Computed values

Crystal, Space group, Case, Method, Remark, Result
gaseous Zn(EtCp)⁺, -, "singlet, cation of: (ethylcyclopentadienyl)zinc", ωB97X-D3(BJ), -, shortest Zn-C distance (center to ligand) 2.129 Å; longest Zn-C distance (center to ligand) 2.157 Å
third transition state in the aqueous cleavage of the Si-O bond of Si(OSi(OH)3)(OH)2-OSi(OH)3 (a cluster model of SiO2) by water, -, "3 further explicit waters, in pure water, associative path; at this point: Si-O breaks", B3LYP-D4/C-PCM, a structure keeps a stray imaginary mode, Si-O distance (bond to the leaving group) 2.187 Å; magnitude of the imaginary frequency 87 cm-1
interstitial H in amorphous In-Ga-Zn oxide (In:Ga:Zn = 2:1:3), -, "charge 0, with H bonded to Zn at 1.70 Å, In at 2.02 Å, and 2.28 Å from the nearest O", r2SCAN, a learned potential made the glass, Bader charge of H -0.22 e
titanium arsenide (TiAs), "P63/mmc, #194", r2SCAN structure, PBEsol + Boltzmann transport with a constant mean free path, the same calculation in r2SCAN missed its lab check, ordinary weak-field Hall coefficient at 295 K (negative if electron-like) (field along a) -1.24 ×10⁻¹⁰ m³/C; ordinary weak-field Hall coefficient at 295 K (negative if electron-like) (field along c) -4.57 ×10⁻¹⁰ m³/C; ordinary weak-field Hall coefficient at 295 K (negative if electron-like) (averaged over directions) -2.35 ×10⁻¹⁰ m³/C